First-principles data

Formula; Space group; System; Theory; Result
Ta2Ti2CN3; Pm, monoclinic; -; HSE06; "mean density of states in a window of roughly ±0.2 eV centred on EF 0.192 states/eV per atom; spin polarisation of the electronic states near the Fermi level 7.29 %; largest local spin magnetic moment μ_spin 0.618 μB"
MoFe3Si2; P4/mmm, tetragonal; uniaxial [001] strain of +0.8%; r2SCAN; "mean density of states in a window of roughly ±0.2 eV centred on EF 0.465 states/eV per atom; E_strained − E_unstrained 0.828 meV atom⁻¹; tension-positive uniaxial stress 2.750 GPa"
TaW2Ti; C2/m, monoclinic; -; WC; "mean density of states in a window of roughly ±0.2 eV centred on EF 1.145 states/eV per atom; mean Fermi speed 4.423 10⁵ m/s"
W3TiN4; P3m1, trigonal; -; PBEsol; mean density of states in a window of roughly ±0.2 eV centred on EF 0.486 states/eV per atom
Mo3Si4; I4/mmm, tetragonal; -; r2SCAN; mean density of states in a window of roughly ±0.2 eV centred on EF 0.243 states/eV per atom
Zr2Au; I4/mcm; -; HSE06; mean density of states in a window of roughly ±0.2 eV centred on EF 1.005 states/eV per atom
SrCaPt2Mg; Imm2, orthorhombic; -; rev-vdW-DF2; mean density of states in a window of roughly ±0.2 eV centred on EF 0.417 states/eV per atom
Sc2ZrZnCu2Al3; Amm2, orthorhombic; -; r2SCAN+SOC; mean density of states in a window of roughly ±0.2 eV centred on EF 0.518 states/eV per atom
HfZr2Se3Te3; Cm, monoclinic; -; r2SCAN; mean density of states in a window of roughly ±0.2 eV centred on EF 0.146 states/eV per atom
TiMo2TaSi4; Pmm2, orthorhombic; -; PBEsol; "mean density of states in a window of roughly ±0.2 eV centred on EF 0.419 states/eV per atom; shear modulus (VRH average) 91.29 GPa; Hill-averaged Young's modulus 235.8 GPa; VRH Poisson's ratio 0.292; polycrystalline P-wave velocity 6.440 km s⁻¹; transverse acoustic velocity vT in polycrystalline form 3.493 km s⁻¹"
Li3Tl; Fm-3m, cubic; +0.5% equibiaxial strain in (111); MS1; "mean density of states in a window of roughly ±0.2 eV centred on EF 0.371 states/eV per atom; mean Fermi speed 8.873 10⁵ m/s; E_strained − E_unstrained -0.041 meV atom⁻¹; average in-plane stress (tensile positive) 0.373 GPa"
PdTeSe; Pmn21; -; sX-LDA; mean density of states in a window of roughly ±0.2 eV centred on EF 0.380 states/eV per atom
YCuAs; P-6m2, hexagonal; -; LDA; "mean density of states in a window of roughly ±0.2 eV centred on EF 0.482 states/eV per atom; mean Fermi speed 4.627 10⁵ m/s"
La2AsN; P4/mmm, tetragonal; -; PBEsol+SOC; mean density of states in a window of roughly ±0.2 eV centred on EF 0.143 states/eV per atom
BaAg2As2; I4/mmm, tetragonal; using the BaAg2Si2 cell parameters; PBEsol+D3(BJ); mean density of states in a window of roughly ±0.2 eV centred on EF 0.348 states/eV per atom
YZn5; P6/mmm, hexagonal; -; r2SCAN+SOC; mean density of states in a window of roughly ±0.2 eV centred on EF 0.288 states/eV per atom
Sr2CuGa3; P-6m2; -; MS-PBEl; mean density of states in a window of roughly ±0.2 eV centred on EF 0.708 states/eV per atom
anti-ReO3-type Na3N; -; -; HSE06; "mean density of states in a window of roughly ±0.2 eV centred on EF 0.549 states/eV per atom; mean Fermi speed 1.261 10⁵ m/s"
RbReCl6; R-3, rhombohedral; +1% biaxial strain parallel to (10-10), zero out-of-plane strain; r2SCAN; "mean density of states in a window of roughly ±0.2 eV centred on EF 0.540 states/eV per atom; spin polarisation of the electronic states near the Fermi level 100 %; largest local spin magnetic moment μ_spin 1.414 μB; E_strained − E_unstrained 0.554 meV atom⁻¹; average in-plane stress (tensile positive) 0.299 GPa"
Li2Cu; I4/mmm, tetragonal; using the Ag2Cu cell parameters; PBEsol+SOC; "mean density of states in a window of roughly ±0.2 eV centred on EF 0.405 states/eV per atom; mean Fermi speed 6.485 10⁵ m/s"
FeSi2; P4/mmm, tetragonal; -2.4% equibiaxial strain in (001); HISS; "mean density of states in a window of roughly ±0.2 eV centred on EF 0.190 states/eV per atom; mean Fermi speed 3.869 10⁵ m/s; E_strained − E_unstrained 22.65 meV atom⁻¹; average in-plane stress (tensile positive) -13.44 GPa"
B19 TiPt; Pmma, orthorhombic; uniaxial [001] strain of +4.5%, laterally clamped; LAK; "mean density of states in a window of roughly ±0.2 eV centred on EF 0.882 states/eV per atom; mean Fermi speed 3.548 10⁵ m/s; E_strained − E_unstrained 28.51 meV atom⁻¹; tension-positive uniaxial stress 12.10 GPa"
V2SiMoC4; P3m1, trigonal; -; LDA; mean density of states in a window of roughly ±0.2 eV centred on EF 0.520 states/eV per atom
BP; P63/mmc; at 2 GPa; optB88-vdW; "mean density of states in a window of roughly ±0.2 eV centred on EF 0.282 states/eV per atom; mean Fermi speed 10.51 10⁵ m/s"